DFT results

With r2SCAN, we obtain for monoclinic Au6AlGe2 in C2/m a principal EFG component V_zz at the Al site of 1.93 ×10²¹ V/m², an EFG asymmetry parameter η at the Al site of 0.42, an unsigned quadrupole coupling constant (QCC) of Al of 6.83 MHz, an Al NQR frequency ν_NQR (highest line) of 1.99 MHz, a principal EFG component V_zz at the Ge site of -5.88 ×10²¹ V/m² and an EFG asymmetry parameter η at the Ge site of 0.85.
With r2SCAN, we obtain for orthorhombic Ca4Bi6O13 in Amm2 a conduction-band effective mass of 0.39 mₑ.
With r2SCAN+rVV10, we obtain for triclinic C16H20Br4CdN6O8 in P-1 a stiffness coefficient c45 of -4.2 GPa, a stiffness coefficient c46 of 6.1 GPa and a stiffness coefficient c56 of -0.6 GPa.
Calculations on orthorhombic Sr2Mg5Au3 in Cmc2_1 with r2SCAN yield an Au 5d orbital occupancy per atom of 9.8 and a normalized first moment of the occupied Au 5d projected density of states about E_F of -4.95 eV.
With r2SCAN, we obtain for orthorhombic ScZrNiCu in Amm2 a Sc 3d orbital occupancy per atom of 1.9, a normalized first moment of the occupied Sc 3d projected density of states about E_F of -1.87 eV, a Zr 4d orbital occupancy per atom of 3.2, a normalized first moment of the occupied Zr 4d projected density of states about E_F of -2.05 eV, a Ni 3d orbital occupancy per atom of 8.8 and a normalized first moment of the occupied Ni 3d projected density of states about E_F of -2.22 eV.
Calculations on cubic KBa4Np3O12 in Im-3m with r2SCAN yield a modulus of the Np atomic spin moment with SO coupling of 1.57 μB.
With r2SCAN+rVV10, we obtain for tetragonal La4YS4 in I4/m a K_0 of 74 GPa.
Calculations on monoclinic Ba2CuTi2F14 in C2/c with r2SCAN+U yield a Ba 5p orbital occupancy per atom of 6.0, a DOS-weighted average of E − E_VBM over occupied Ba 5p states of -9.51 eV, a Cu 3d orbital occupancy per atom of 9.1, a DOS-weighted average of E − E_VBM over occupied Cu 3d states of -2.07 eV, a Ti 3d orbital occupancy per atom of 1.7 and a DOS-weighted average of E − E_VBM over occupied Ti 3d states of -3.96 eV.